First-principles data

Compound & Case & Theory & Density of states within about 0.4 eV of the Fermi energy [states/eV per atom] \\
\hline
MAX-phase GaV$_{2}$C & substitutional Al impurity at the Ga site (Al$_{\mathrm{Ga}}$), 1 out of 8 & r²SCAN & 0.557 \\